DFT results

We ran GGA-PBEsol on MgZnSn$_2$As$_4$ (magnesium zinc tin arsenide) (#82) (+2% biaxial strain in the (100) plane) and found that its lowest optical phonon at the zone centre (negative if imaginary) is 57.70 cm⁻¹.
When intermetallic WAuNi$_2$ (#119) is calculated with r²SCAN, the lowest optical phonon at the zone centre (negative if imaginary) is 120.8 cm⁻¹.